{"formula": "HfB2", "sg": "P6/mmm", "case": "Ru interstitial (Ru_i)", "xc": "optB86b-vdW on r2SCAN geometries", "remark": "not checked against measurements; may not be converged with the cell's size; it pushes an atom of B off its site", "impurity formation energy of Ru with μ_Ru = E_bulk(Ru) [eV]": 9.48}
{"formula": "hydroxylated monoclinic HfO2(-111), with 2.3 terminal OH and 2.3 bridging OH per nm²", "case": "surface Hf atom (bonded to 6 O, and to N of the adsorbate; 1.6 Å below the adsorbate-free surface's top heavy atom) beside the adsorbed product of the step O-H* + SiMe2(NMe2)2 → O-SiMe2(NMe2)* + HNMe2, coverage 0.76 per nm²", "xc": "r2SCAN ΔSCF on r2SCAN+rVV10 geometries", "remark": "its lab check passed, but had no case like this; the product may have lower forms; less sure for a transition metal in a compound", "ΔEB(Hf 4f7/2) relative to the substrate line [eV]": 0.19, "Hf 4f7/2 core-level shift excluding final-state screening, relative to the same line of the substrate [eV]": 0.16, "final-state component of the Hf 4f7/2 CLS (referenced to the substrate line) [eV]": 0.03}
{"formula": "Ir(111) clean surface", "case": "reaction BH3 → BH2* + H* (dissociative adsorption), A = 1.02 nm² per surface cell", "xc": "r2SCAN+rVV10", "remark": "other bonds change too", "zero-point energy correction to the reaction energy from the separated reactants to the product [eV]": 0.00}
{"formula": "gas-phase reaction MoO2I2 + SiH4 → MoO2HI + SiH3I", "xc": "r2SCAN-D4//PBE0-D3(BJ)", "remark": "not checked against measurements", "enthalpy of activation, ΔH‡, at T = 298 K for a single step, with separated reactants as the zero of enthalpy [kJ/mol]": 110.5}
{"formula": "amorphous Al2O3 with 7.2 F per nm²", "case": "Cl atom (bonded to Ti, and to Al of the surface; Cl-Ti 2.37 Å, Cl-surface Al 2.51 Å) of intact adsorbed TiCl4, coverage 0.90 per nm²", "xc": "r2SCAN ΔSCF on r2SCAN+rVV10 geometries", "remark": "its lab check passed, but had no case like this; one small patch, and a learned potential made the glass; the surface is metastable, as it has a lower form; partly dissociated, with a bond stretched by over 18%; a bond of the surface opens", "Cl 2p3/2 XPS binding energy referred to the vacuum level of the surface before adsorption and calibrated to a single measured peak [eV]": 205.11}
{"formula": "the reaction Rh(cod)(Cp)* + O* → Rh(cyclo[CH2CH2CHCHCH2CHCHCH])(Cp)* + OH* on Rh(111) precovered with 7.6 O per nm²", "case": "1.57 nm² cell, cod: 1,5-cyclooctadiene", "xc": "rev-vdW-DF2", "remark": "this method missed its lab check on clean surfaces' barriers; the layer rearranges into a higher form than its reference, and a lower one may exist; the search may have missed a lower arrangement of the layer; the clean surface's cell may differ in width; it binds differently on the clean surface", "change in apparent activation energy relative to the clean surface, both measured from the gas phase [eV]": 0.55}
{"formula": "clean TiN(100)", "case": "reaction BuSH → SBu* + H* (by S-H scission, on the surface's metal atoms; BuSH = butanethiol), 10 Pa gas pressure, 1.16 nm² cell", "xc": "transition-state theory on optB88-vdW//r2SCAN+rVV10", "remark": "r2SCAN+rVV10 missed its lab check on sticking probabilities; a structure isn't fully relaxed", "Arrhenius activation energy for reaction from the adsorbed state (250 °C) [eV]": 0.59, "base-10 logarithm of the unimolecular rate constant from the adsorbed state in s⁻¹ at 250 °C": 7.7, "log10(k_−1/s⁻¹) for the reverse step at 250 °C": 5.1, "log10 of the reaction probability per surface collision at 250 °C": -0.6}
{"formula": "the reaction CpH* → (Cp)* + H* on Al-terminated Al3Ti(110)", "xc": "harmonic transition-state theory on optB88-vdW//rev-vdW-DF2", "remark": "the same calculation in rev-vdW-DF2 missed its lab check on barriers", "log10(k1/s⁻¹), forward step, T = 200 °C": 7.0, "log10(k1/s⁻¹), forward step, T = 300 °C": 8.2, "log10(k1/s⁻¹), forward step, T = 400 °C": 9.1, "log10 of the reaction probability per gas-surface collision at 300 °C": -1.8}
{"formula": "otherwise clean Si(001)-2×1", "case": "band of the twist of SiH2 bonded to two Si (mixed with the motion of the slab's own bonds; one mode per cell) at the reacting site before the step SiH2* → Si* + H2(g) (bridging the two atoms of one dimer (Si and Si)), 2.4 nm² cell", "xc": "GGA-PBEsol", "remark": "not checked against measurements", "IIR per cell (E ⊥ surface) [km/mol]": 0.0}
{"formula": "atomic Br adsorbed on bare Ge(100), with buckled dimers (p(2×2))", "case": "coverage 0.78 per nm²", "xc": "ωB97M-V//r2SCAN+rVV10", "remark": "the same calculation in r2SCAN+rVV10 missed its lab check", "E_slab+ads − E_slab − E_ads,free [eV]": -2.84, "ΔE_ads relative to ½ Br2(g) [eV]": -1.82}
{"formula": "Si0.5Ge0.5(100)(2×1) with one F per dimer atom", "case": "etch step F(g) → F (on its neighbour Ge), with none of the surface's bonds parted (the first reaction of F• near the Ge-Ge back bond of (*Ge)GeF3; once the site has reacted with 2 F2), surface area of 1.22 nm² per cell", "xc": "HSE06-D3(BJ)//r2SCAN+rVV10", "remark": "this method missed its lab check on barriers; a barrierless path may exist; a lower path may exist; another bond may react more easily; its electronic state is in doubt; one random arrangement of the alloy; semilocal DFT tends to lower or remove radicals' barriers; the etchant has already bound at the start; the product is barely a minimum; the saddle covers only part of the step; the saddle may be that of another motion", "transition-state energy relative to the final state, ETS − EFS [eV]": 0.03}
{"formula": "bond scission of adsorbed SiF4 that gives SiF3* and F* on tungsten (110)", "xc": "harmonic transition-state theory on rev-vdW-DF2", "remark": "this method missed its lab check on barriers; DFT didn't follow the whole path", "log10(k1/s⁻¹), forward step, T = 200 °C": 9.8, "log10(k1/s⁻¹), forward step, T = 300 °C": 10.2, "log10(k1/s⁻¹), forward step, T = 400 °C": 10.4, "log10 of the backward rate constant in site⁻¹ s⁻¹ at 300 °C and unit coverages": 3.3, "log10 of the reaction probability per gas-surface collision at 300 °C": -3.0}
{"formula": "clean Ru(10-10) surface", "case": "reaction aniline → NHPh* + H* (by N-H scission), A = 0.92 nm² per cell", "xc": "optB88-vdW//r2SCAN+rVV10", "remark": "r2SCAN+rVV10 missed its lab check on barriers; its electronic state is in doubt; r2SCAN+rVV10's magnetism here may be an artefact", "ΔE‡ (from the adsorbed state) [eV]": 0.89, "apparent activation energy relative to the separated reactants [eV]": -1.72}
{"formula": "amorphous phase of InGaZnO4 (3 K/ps quench)", "case": "O atom (bonded to 3 In and 1 Ga; 3.07 Å from the defect) at an O vacancy holding one H (charge +1; as H on metal; the missing O was bonded to 3 In; nearest metals In at 1.9 Å, In at 2.2 Å, In at 2.3 Å, Ga at 2.9 Å and Ga at 3.5 Å)", "xc": "r²SCAN", "remark": "not checked against measurements; a learned potential made the glass; without the cell's charged background, about 0.2 eV higher per unit of positive charge; with the core hole its sign may differ", "O 1s binding energy shift in the initial-state approximation, relative to the O mean in the pristine film [eV]": -0.04, "initial-state contribution to the O 1s binding energy shift, referenced to the same atom with no defect present [eV]": -0.03}
{"formula": "gas-phase reaction e + HO2 → O2 + H⁺ + 2e", "case": "parent molecule: hydroperoxyl radical", "xc": "r2SCAN-D4//ωB97X-D3(BJ)", "remark": "not checked against measurements", "0 K thermochemical threshold energy [eV]": 15.48}
{"formula": "one tantalum atom on free-standing monolayer 1H-WSe2 with one tungsten vacancy", "case": "adatom arriving from the upper side, at its relaxed position, 80-atom periodic layer", "xc": "r2SCAN+rVV10", "remark": "the spin state depends on the k-mesh", "HOMO energy relative to the vacuum level on the atom's side [eV]": -5.33, "energy of the lowest unoccupied state referenced to the atom-side vacuum level [eV]": -5.22}
{"formula": "gaseous Co(O)H2⁻", "case": "triplet, anion of: dihydridooxocobalt", "xc": "ωB97M-V//ωB97X-D3(BJ)", "remark": "the singlet is spin-contaminated, so the true gap is probably about twice this; a ground state's spin is unsure", "E(singlet) − E(triplet) [eV]": 0.44}
{"formula": "Zr3NiO", "sg": "Cmcm", "case": "r2SCAN-relaxed structure, a < c < b", "xc": "r²SCAN", "ballistic conductance per unit area across the (111) plane [×10¹⁵ S/m²]": 0.540}
{"formula": "interstitial H in non-crystalline In2O3", "case": "sample #1 (180 atoms), Fermi level at the CBM, relative to ½H2", "xc": "DD-PBE0", "remark": "a learned potential made the glass; the activation energy is too high, to judge by measurements", "sum of the lowest formation energy and the long-range migration barrier, charge +1 [eV]": -0.14}
{"formula": "gaseous GeH4", "case": "name: germane", "xc": "ωB97M-V//ωB97X-D3(BJ)", "proportion of H 1s character in the vertically ionised molecular orbital [%]": 58, "proportion of Ge 4p character in the vertically ionised molecular orbital [%]": 38, "proportion of the orbital losing an electron on vertical ionization that is not described by the free atoms' occupied shells [%]": 4, "root-mean-square orbital radius r_rms of the electron removed by vertical ionization [Å]": 1.6}
{"formula": "Al(Me-amd)(CH3)* on mixed Al/Rh-terminated RhAl(110)", "case": "Me-amd: N,N'-dimethylacetamidinate", "xc": "rev-vdW-DF2", "d_min(Al–Rh), adsorbate Al to surface Rh [Å]": 2.44, "shortest Al_ads–Al_surf distance [Å]": 2.96, "d_min(N–Al), adsorbate N to surface Al [Å]": 2.19, "length of the longest Al-C bond within the adsorbed species [Å]": 2.45, "length of the longest Al-N bond within the adsorbed species [Å]": 2.03, "length of the longest C-N bond within the adsorbed species [Å]": 1.47}
{"formula": "the reaction Mo(cyclo[CCHCHCHCHCH])(CO)3* → Mo(CO)3* + cyclo[CCHCHCHCHCH]* on Mo(110)", "xc": "harmonic transition-state theory on optB88-vdW//rev-vdW-DF2", "remark": "the same calculation in rev-vdW-DF2 missed its lab check on barriers", "log10(k1/s⁻¹), forward step, T = 200 °C": 6.9, "log10(k1/s⁻¹), forward step, T = 300 °C": 7.8, "log10(k1/s⁻¹), forward step, T = 400 °C": 8.4, "log10 of the backward rate constant in site⁻¹ s⁻¹ at 300 °C and unit coverages": 5.8}
{"formula": "WSi2", "sg": "I4/mmm", "case": "randomly placed W vacancies, mean over directions with stationary atoms, defect-to-lattice-site ratio 12.2:100, or 37% of the tungsten positions", "xc": "r2SCAN + Kubo-Greenwood on PBEsol geometries", "remark": "not checked against measurements; over 15% unsure, as the sampled cells differ; the true value may be far higher, owing to localization; the host has few or slow carriers, so it may be off severalfold; many defects may have changed form on relaxing; a cell changed shape, which a film might not allow", "residual (zero-temperature) resistivity [μΩ·cm]": 477, "ratio of residual resistivity ρ0 to defect content [μΩ cm per % of sites]": 39}
{"formula": "dried amorphous SiO2, with strained, exposed Si and 1.4 free OH per nm²", "case": "O atom (in C2H5O; bonded to C, and to Si of the surface) of reacted Si(OEt)4 (split into C6H15O3Si (on O) and C2H5O (on Si)), coverage 0.69 per nm²", "xc": "r2SCAN ΔSCF on r2SCAN+rVV10 geometries", "remark": "not checked against measurements; one small patch, and a learned potential made the glass; the surface is metastable, as it has a lower form; other products may be lower", "O 1s core-level shift relative to O bonded to C and Si in gas-phase TEOS [eV]": 0.26, "initial-state part of the O 1s shift (relative to O bonded to C and Si in gaseous Si(OEt)4) [eV]": 1.02, "final-state (screening) part of the O 1s shift (relative to O bonded to C and Si in gaseous Si(OEt)4) [eV]": -0.76}
{"formula": "Y interstitial in a-Si3N4", "case": "for q = +3, averaged over cells with only the lowest-energy site of each counted", "xc": "r²SCAN", "remark": "this method missed its lab check; a learned potential made the glass; the guest binds to a flaw of the glass in some cells", "shortest interatomic distance from Y [Å]": 2.14}
{"formula": "pristine β-Si3N4(10-10)", "case": "Cl atom (in Cl2Hf; bonded to Hf, and to Si of the surface) of reacted HfCl4 (split into Cl2Hf (on N and Si) and 2 × Cl (on Si)), surface concentration Γ = 0.76 nm⁻²", "xc": "r2SCAN ΔSCF on r2SCAN+rVV10 geometries", "remark": "its lab check passed, but had no case like this; other products may be lower", "Cl 2p3/2 XPS binding energy referred to the vacuum level of the surface before adsorption and calibrated to a single measured peak [eV]": 206.44}
{"formula": "pyridine adsorbed on fluorinated rutile TiO2(110), with 5.2 terminal F and 5.2 bridging F per nm²", "case": "intact molecule, surface coverage 0.87 nm^-2", "xc": "r2SCAN+rVV10", "remark": "not checked against measurements; depends on the slab's thickness; the surface is metastable, as it has a lower form", "E_slab+ads − E_slab − E_ads,free [eV]": -0.75}
{"formula": "amorphous In-Ga-Zn oxide (In:Ga:Zn = 1:1:2)", "case": "Zn atom (bonded to 4 O; to 5 O without the defect; 2.39 Å from the defect) at an O vacancy holding one H (charge +1; as H on metal; the missing O was bonded to 1 In, 1 Ga and 2 Zn; nearest metals In at 2.0 Å, Zn at 2.3 Å, Zn at 2.4 Å, Ga at 2.7 Å and Zn at 3.5 Å)", "xc": "r²SCAN", "remark": "not checked against measurements; a learned potential made the glass; includes a lasting rearrangement of the glass; without the cell's charged background, about 0.2 eV higher per unit of positive charge; with the core hole its sign may differ", "Zn 1s binding energy shift in the initial-state approximation, relative to the Zn mean in the pristine film [eV]": 0.11, "initial-state contribution to the Zn 1s binding energy shift, referenced to the same atom with no defect present [eV]": -0.10}
{"formula": "all-amorphous Al2O3-on-SiO2 stack", "case": "Al atom (bonded to 4 O at 1.71 to 1.85 Å; 2.1 Å from the defect's centre; 0.5 Å into the amorphous Al2O3 from the interface) at an O vacancy (charge +2; 0.5 Å into the amorphous SiO2 from the interface) in a stack", "xc": "r2SCAN ΔSCF on HSE06 geometries", "remark": "atoms' shifts narrowly missed their lab check; one small model of the interface; the frozen core made Al's shifts 12% off in test molecules", "ΔBE(Al 2p) vs. the interior mean of defect-free amorphous Al2O3 [eV]": 2.03}
{"formula": "glassy Ga2O3", "case": "O atom (bonded to 3 Ga; 3.21 Å from the defect) at interstitial H (charge -1; as a hydroxyl; nearest metals Ga at 2.6 Å, Ga at 2.6 Å, Ga at 2.8 Å, Ga at 2.8 Å and Ga at 2.9 Å)", "xc": "LAK on r2SCAN geometries", "remark": "such values missed their lab check; a learned potential made the glass; metals trap two of the electrons, and in HSE06 such forms are almost never as stable as charge +1", "¹⁷O NMR quadrupolar coupling parameter C_Q [MHz]": 6.39}
{"formula": "polar orthorhombic (Pca21) Hf0.5Zr0.5O2 with Y on 3.12% of the cation sites, Sc on 3.12% of the cation sites and compensating vacancies on 1.56% of the O sites", "case": "stress-free, one quasi-random Hf15Zr15YScO63 cell, uniform polarization reversal with oxygen crossing the cation planes, through Pbcm", "xc": "GGA-PBEsol", "remark": "not checked against measurements", "switching barrier Eb [meV per formula unit]": 150.3, "energy of the switched state relative to the initial state, with the dopant sites unchanged [meV per formula unit]": 3.3, "c-axis spontaneous polarization, half the polarization change on switching [μC/cm²]": 66.4}
{"formula": "gas-phase reaction PH2(iBu) → PH2 + iBu", "xc": "a collision-limit estimate on ωB97M-V//PBE0-D3(BJ)", "remark": "not checked against measurements", "log10 of an upper bound on the high-pressure rate constant in s⁻¹ at 200 °C": -13.6, "log10 of an upper bound on the high-pressure rate constant in s⁻¹ at 300 °C": -7.9, "log10 of an upper bound on the high-pressure rate constant in s⁻¹ at 400 °C": -3.9}